A Rh atom occupying a C lattice site (Rh$_{C}$) in 4H-silicon carbide (4H polytype, quasi-cubic (k) C site, charge +1, no free-carrier scattering, 1e20 defects/cm³, averaged over directions) was studied in HSE06 (partly with r²SCAN force constants) + T-matrix and Boltzmann transport (remark: the same calculation in r2SCAN missed its lab check on dopants that give free carriers; the defect's scattering is probably a little low; from a small supercell, whose images affect the defect strongly), where its lattice thermal conductivity at 300 K (free paths limited by boundaries to 20 nm) equals 23.6 W/(m K), its lattice thermal conductivity at 300 K (free paths limited by boundaries to 100 nm) equals 46.8 W/(m K) and its lattice thermal conductivity at 300 K (free paths limited by boundaries to 1000 nm) equals 72.6 W/(m K).